Simulation summary

the aqueous cleavage of the Si-Si bond of Si(SiH3)(OH)2-SiH3 (a cluster model of silicon) by OH⁻, no further explicit waters, etchant at 1 mol/L, associative path by r²SCAN-D4/SMD//B3LYP-D4 (remark: this method missed its lab check; with so few waters the barrier may be far off) => Gibbs free energy barrier at 25 °C (largest rise from the reactants or any preceding minimum) 57.0 kJ mol⁻¹, log10 of the reaction rate per bond in 1/s from the Eyring equation at 25 °C with 1 M etchant 2.8
Cu(Nb) Σ11 (113)/[1-10] symmetric tilt grain boundary, fcc Cu host with Nb at the boundary, solute at its minimum-energy site, area per solute 0.85 nm² by r2SCAN => distance between the niobium solute and its closest copper neighbor 2.59 Å, Bader charge on the Nb solute atom 1.13 e, Hirshfeld spin moment of the Nb solute 0.00 μB, site volume of the Nb solute from Voronoi tessellation 13.1 Å³
the aqueous reaction H2O + Ga(OH)2(NHGaF(OH)(H2O))(H2O) → Ga(OH)2(NH2)(H2O) + GaF(OH)2(H2O), undissociated molecules at 1 mol/L in pure water, no explicit solvent by ωB97M-V/C-PCM//B3LYP-D4 (remark: checked against only a few measurements) => ΔG of reaction (25 °C) 0.2 kJ mol⁻¹
magnesium zinc oxide (MgZnO2) [Pmc21], Cr_{Zn} center, chemically ordered alloy by HSE06 (remark: less sure for a partly filled d or f shell; the host's gap may be too narrow; this method missed its lab check) => charge-state transition level (2+/+) referenced to the VBM 1.68 eV, charge-state transition level (2+/+) under the CBM 2.19 eV, charge-state transition level (+/0) referenced to the VBM 3.32 eV, charge-state transition level (+/0) under the CBM 0.55 eV
pristine Si(100) in the p(2×2) buckled-dimer reconstruction after an uptake of 10.2 H atoms nm⁻², recoil ejection of H from the surface, outermost H atom with 1 H-Si bond to the surface, 3.694 eV recoil along the outward surface normal, 1.18 nm² cell, 0 K, single trajectory by r²SCAN molecular dynamics => maximum restoring force on the H atom 2.89 eV/Å, H rise at F_max 0.53 Å, polar angle of the outgoing velocity as the H comes free 26 degrees, kinetic energy of H parallel to the surface at the moment of escape 0.04 eV, total kinetic energy of the slab atoms at the moment the H comes clear 0.03 eV, largest slab-atom displacement at the moment the ejected H comes clear 0.08 Å
ZrB2 (zirconium diboride) [P6/mmm], hafnium diffusion via vacancies, on the Zr sublattice, in a pair with one Zr vacancy by r2SCAN (remark: this method missed its lab check; may not be converged with the cell's size) => Ea for diffusion at constant cv 6.19 eV
amorphous 2:1:1 indium-gallium-zinc oxide, O atom (neighbours Ga at 1.82 Å (which has 4 O), In at 2.07 Å (5 O), In at 2.17 Å (5 O)), pristine structure from quench run 5, 1 eV line broadening, absolute energy scale set by the measured peak of ZnO by r²SCAN with a full core hole (remark: such values missed their lab check; a learned potential made the glass) => O K-edge absorption threshold (taken at a cross-section of 0.25 Mb) 532.10 eV, O K-edge XAS intensity-weighted average energy (IWAE, 528–548 eV) 538.56 eV, O K-edge XANES peak energy (peak 1 of 2) 536.2 eV, energy of the 2nd of 2 peaks in the O K-edge XANES 546.8 eV
ZrSiO4 (zirconium silicate) [I41/amd], La_{Zr}-v_{O}, charge -2, spin 1/2, about Cs symmetry, nucleus: La with 7 O at 2.33 to 2.60 Å, part of the defect, 3.49 Å from the atom with the most spin by r²SCAN on HSE06 geometries (remark: hardly checked against measurements for such a metal; the isotropic part lacks core polarization) => isotropic hyperfine constant a_iso of ¹³⁹La -12.8 MHz, anisotropic ¹³⁹La hyperfine coupling constant b (A∥ = a + 2b) -7.00 MHz
beta-gallium(III) oxide [C2/m], Be_{Ga}-F_{O}, lowest-energy configuration for each charge state by HSE06 (remark: not checked against measurements) => lowest principal elastic dipole moment at charge 0 (positive sign: defect expands the lattice) -10.4 eV, second-largest principal component of the elastic dipole tensor for charge state 0 (positive if the defect expands the lattice) -7.8 eV, maximum eigenvalue of the elastic dipole tensor Pij for q = 0 (positive = expansive) -0.8 eV
fluorinated bixbyite In2O3(111) with 3.4 F/nm², ligand transfer F* + SOCl2 → Cl* + SOFCl, which hands Cl to a top In atom (originally bonded to 3 O and 3 F), 1.78 nm² supercell by transition-state theory on r²SCAN+rVV10 (remark: this method missed its lab check on barriers; a higher saddle may lie on the way; the barrier may be largely the molecule's release from another site; the products lie above the transition state; the reagent may bind far more strongly at the surface's O) => log10 of the rate coefficient in s⁻¹ for crossing the activation barrier from the adsorbed state, 150 °C -3.8, log10 of the rate coefficient in s⁻¹ for crossing the activation barrier from the adsorbed state, 250 °C -0.7, log10 of the rate coefficient in s⁻¹ for crossing the activation barrier from the adsorbed state, 350 °C 1.4
amorphous indium gallium oxide with an atomic In:Ga ratio of 2:1, Ga atom (bonded to 4 O; 3.93 Å from the defect) at an O vacancy holding two H (charge +2; as one H on metal and a hydroxyl; the missing O was bonded to 1 In and 2 Ga; nearest metals Ga at 1.8 Å, Ga at 2.0 Å, In at 2.6 Å, In at 3.3 Å and In at 3.3 Å) by r2SCAN (remark: such values missed their lab check; a learned potential made the glass; includes a lasting rearrangement of the glass) => ⁷¹Ga quadrupolar coupling constant C_Q 27.6 MHz, asymmetry parameter of the nuclear quadrupole interaction 0.60
dangling bond on a silicon atom with two Si and one O nearest neighbors, in the vicinity of the HfSiO4/Si(001) interface, 0.6 Å into the Si from interface 2, the lower (001) face of Si against HfSiO4, total charge 0, reaction: Si-Cl + H2O → Si-OH + HCl by r2SCAN (remark: one path at one site in one model; more than one step, with one saddle converged; not checked against measurements) => transition-state energy ETS referenced to the isolated neutral passivated dangling bond and H2O(g) 0.63 eV
beta-Si3N4 [P63/m], C on Si's site next to C on Si's site, net spin 0 μB at charge -2 and 1 μB at charge -3, in a metastable form at charge -2 by HSE06 (remark: it has rearranged away from the named sites; one charge is never the lowest (negative U); the carrier changes its orbital on the way; one vibration describes it poorly; such barriers missed their lab check, and real ones can be far lower) => activation barrier for capture of an electron at charge -2, Marcus model 0.05 eV
MgO [Fm-3m], Au on Mg's site, net spin 1 μB at charge +2 and 2 μB at charge +1 by r2SCAN (remark: the spin is unsure; the carrier changes its orbital on the way; from an extrapolated curve; such barriers missed their lab check, and real ones can be far lower) => classical h⁺ capture barrier (CCD curve crossing, q_initial = +1) 0.07 eV
Hf(NEtMe)4 adsorbed on bare GaAs(110), undissociated, 0.55 molecules/nm² by r²SCAN+rVV10 => E_def(surface) 0.59 eV, energy cost of distorting the adsorbate from its free geometry to its adsorbed geometry 1.19 eV, interaction energy of adsorbate and substrate frozen in their adsorbed geometries -3.54 eV, dispersion component of the adsorption energy from the nonlocal correlation functional -0.96 eV
Mo (molybdenum) [Im-3m], randomly distributed substitutional Hf on Mo sites, defect-to-lattice-site ratio 12.0:100 by PBEsol => typical dNN(Hf–Hf) 2.99 Å, typical distance d(Hf–Mo) to the closest Mo atom 2.73 Å, typical dNN(Mo–Mo) 2.67 Å
monoclinic HfO2 [P21/c], Ta on Hf's site next to interstitial H, charge +1, spin 1/2, about C1 symmetry, nucleus: O with 1 H at 1.91 Å, 1 Ta at 2.06 Å and 2 Hf at 2.08 to 2.14 Å, 2.06 Å from the atom with the most spin by PBEsol on HSE06 geometries (remark: this charge is never the stable one) => isotropic part of the ¹⁷O hyperfine tensor 4.11 MHz, ¹⁷O anisotropic hfi parameter (A∥ − a)/2 -3.17 MHz, ¹⁷O CQ -1.55 MHz, Voronoi atomic spin population ρ 0.040 electrons
Zr_Co in CoSi(100) (Co/Si-terminated, site depth 3.0 Å) by rev-vdW-DF2 => h_Zr above the clean-surface top atomic plane -2.50 Å, Zr off-centering distance 0.58 Å, shortest Zr–Co distance 2.51 Å, shortest Zr–Si distance 2.56 Å, QTAIM charge of Zr 1.32 e, greatest distance moved by a host atom 0.94 Å
amorphous In-Ga-Zn oxide (In:Ga:Zn = 2:1:3), In atom (neighbours O at 2.11, 2.11, 2.13, 2.17, 2.20 and 2.31 Å; nearest metal Zn at 2.95 Å), defect-free, quenched sample 4 by r2SCAN (remark: not checked against measurements; a learned potential made the glass) => initial-state In 1s core-level binding energy shift relative to the In average in the defect-free film -0.75 eV
Ge on Ga's site with added H near the interface of Si3N4 on the polar faces of GaN, distance from interface 1 3.2 Å, within GaN, (0001) Ga-face in contact with Si3N4 by HSE06 (remark: one site in one model; the passivant doesn't stay bonded at the defect; its depth differs with its charge; this method missed its lab check) => isotropic part of the 69Ga hyperfine tensor at the atom with the largest spin, charge state +1 2535.0 MHz
OsAl [Pm-3m], free-standing 0.99 nm diameter [110] nanowire, 24 atoms per repeat, as Al12Os12, 300 K, current along the wire by PBEsol on rescaled r²SCAN geometries (remark: not checked against measurements; partly reconstructed from the ideal cut; very sensitive to the Fermi level) => conductance in the ballistic limit (Fermi energy shifted by -0.2 eV) 2.92 G₀, conductance in the ballistic limit (Fermi energy shifted by -0.1 eV) 1.49 G₀, conductance in the ballistic limit (Fermi energy shifted by +0.1 eV) 2.63 G₀, conductance in the ballistic limit (Fermi energy shifted by +0.2 eV) 5.35 G₀
ferroelectric t-PbZr0.5Ti0.5O3(001) (P4mm) between (001)-oriented copper plates with no voltage across them, 16 cation planes thick, ending in (Zr,Ti)O2 below and PbO above, ordered alloy, fcc Cu strained to fit the film, single domain, polarized toward the top interface, planes counted from the interface that the polarization points away from by r²SCAN+rVV10 (remark: not checked against measurements) => avg. cation Bader charge, cation plane no. 13 2.46 e, avg. cation Bader charge, cation plane no. 14 1.40 e, avg. cation Bader charge, cation plane no. 15 2.47 e, avg. cation Bader charge, cation plane no. 16 0.96 e
cubic Y2O3 [Ia-3], N on O's site next to Si on Y's site, charge +2, on the Y site with 6 O at 2.25 to 2.33 Å, atom: Y with 5 O at 2.17 to 2.27 Å and 1 N at 2.41 Å, 2.4 Å from the defect by HSE06 ΔSCF on r²SCAN geometries (remark: such values missed their lab check, which had only other elements) => yttrium 3d core-electron binding energy minus its value at the same site in the defect-free lattice 0.48 eV, Y 3d core-level binding energy shift relative to the average over Y sites in the perfect crystal 0.45 eV
amorphous 1:2:1 indium-gallium-zinc oxide, O atom (neighbours Ga at 1.79 Å (which has 3 O), Ga at 1.87 Å (4 O), Zn at 2.01 Å (4 O); 3.62 Å from the defect) at an O vacancy (charge +2; the missing O was bonded to 1 In, 1 Ga and 1 Zn; nearest metals In at 2.1 Å, Zn at 2.3 Å, Ga at 2.6 Å, Ga at 3.7 Å and Ga at 3.9 Å), 1 eV line broadening, absolute energy scale set by the measured peak of ZnO by LAK with a full core hole on r²SCAN geometries (remark: such values missed their lab check; a learned potential made the glass) => O K-edge absorption threshold (taken at a cross-section of 0.25 Mb) 531.80 eV, O K-edge XAS intensity-weighted average energy (IWAE, 528–548 eV) 538.73 eV, O K-edge XANES peak energy (peak 1 of 2) 533.8 eV, energy of the 2nd of 2 peaks in the O K-edge XANES 538.1 eV
reactant complex of the gas-phase reaction Ru(C2H5)Cp(CO)2 + Si(OH)3(Si(OH)3) → Ru(Si(OH)3)(C2H5)(CO)2 + Si(OH)3(cyclo[CHCHCHCHCH]), singlet; second reactant: a molecular model of an oxygen vacancy, which is an Si-Si bond; surface modeled: silica by ωB97X-D3(BJ) => Ru-C bond length (bond that breaks during the reaction) 2.24 Å, bond order (Mayer) of the Ru–C bond broken on going from reactants to products 1.91, length of the Si-Si bond cleaved in the reaction 2.32 Å, Mayer bond index of the scissile Si–Si bond 0.88, Ru-Si internuclear distance for the bond formed in going from reactants to products 4.55 Å, Ru–Si Mayer BO (bond made in the reaction) 0.00
CuAu-I ordered InGaAs2, Sn_{In}-v_{In}, ordered alloy, lowest-energy configuration for each charge state by HSE06 (remark: not checked against measurements) => charge-state transition level (-/2-) referenced to the VBM 0.45 eV, rate of change with pressure of ET − EV for the (-1/-2) level 5 meV/GPa, shift per unit pressure of the (-1/-2) trap depth measured from the conduction band edge, EC − ET 98 meV/GPa
TiAl (titanium aluminide) [P4/mmm], He at a vacancy trap on the Ti sublattice, He with 4 Ti and 8 Al neighbors by RPBE on rescaled r²SCAN geometries (remark: not checked against measurements; run without spin, though r2SCAN would give the crystal moments) => ZPE-uncorrected E_bind(He_i–vacancy) with attraction taken as positive 2.38 eV, Eb(He–vacancy) for interstitial He (positive = bound, incl. r²SCAN ZPE) 2.43 eV
clean Co(0001), C atom (bonded to O and Ru, and to 3 Co of the surface; one of 2 alike) of intact adsorbed tricarbonyl(1,3-cyclohexadiene)ruthenium, adsorption density 1.19 nm⁻² by RPBE ΔSCF on r²SCAN+rVV10 geometries (remark: its lab check passed, but had no case like this) => C 1s core-level binding energy relative to EF (calibrated against one experimental peak) 285.25 eV
Ge (germanium), As_{Ge}-v_{Ge}, at the measured lattice, charge -2, spin 1/2, about Cs symmetry, nucleus: As with 3 Ge at 2.47 to 2.48 Å, part of the defect, 3.52 Å from the atom with the most spin by r²SCAN on HSE06 geometries (remark: probably depends on the cell's size; sensitive to the k-mesh) => quadrupole coupling constant e²qQ/h of ⁷⁵As -85.6 MHz, Voronoi atomic spin population ρ 0.005 electrons
fluorinated (10-10) facet of wurtzite-phase ZnO carrying 11.9 F per square nanometre, ligand transfer F* + SiFCl3 → Cl* + SiF2Cl2, which hands Cl to a top Zn atom (originally bonded to 4 F and 1 O), 1.34 nm² supercell by HSE06-D3(BJ)//r²SCAN+rVV10 (remark: r2SCAN+rVV10 missed its lab check on barriers; the surface is metastable, as it has a lower form) => activation energy Ea, referenced to the adsorbed state 0.50 eV, saddle-point energy relative to the separated reactants -0.05 eV, reverse barrier from the adsorbed products 1.54 eV, maximum energy climb along the path through desorption, from any state to a later one 0.50 eV
indium on the silicon site near the interface of a-SiO2 on a-InGaZnO4, 5.5 Å into the amorphous SiO2 from interface 1, at a site bonded to 4 O, Fermi level at the VBM of amorphous InGaZnO4, against tetragonal In and Si by HISS (remark: one site in one model; a hybrid's energy for a metal is a doubtful reference; not checked against measurements) => formation energy for a defect charge of +1 7.43 eV, formation energy for a defect charge of 0 8.62 eV, formation energy for a defect charge of -1 9.95 eV
amorphous 5:1:6 indium-gallium-zinc oxide, O atom (bonded to 3 In and 1 Zn; 3.25 Å from the defect) at an O vacancy with one H 2.7 Å away (charge -1; as H on metal; the missing O was bonded to 2 In and 2 Zn; the metals nearest to the vacant site are In at 1.7 Å, Zn at 1.9 Å, In at 2.0 Å, Zn at 2.7 Å and Ga at 3.6 Å) by HSE06 on r²SCAN geometries (remark: such values missed their lab check; a learned potential made the glass; it may ionize in a larger cell; metals trap two of the electrons, and in HSE06 such forms are almost never as stable as charge +1) => ¹⁷O NMR quadrupolar coupling parameter C_Q -1.68 MHz